crystal & case & functional & remark & E$_{a}$,rev (from separately adsorbed products) [eV] \\
\hline
SiH$_{4}$* dissociation to SiH$_{3}$* + H* on F/Mo(110) with 7.1 F atoms/nm² & lateral cell area: 1.12 nm² & r2SCAN+rVV10//rev-vdW-DF2 & the same calculation in rev-vdW-DF2 missed its lab check on clean surfaces' barriers; the layer rearranges into a higher form than its reference, and a lower one may exist; an adsorbed state may be short-lived & 0.20 \\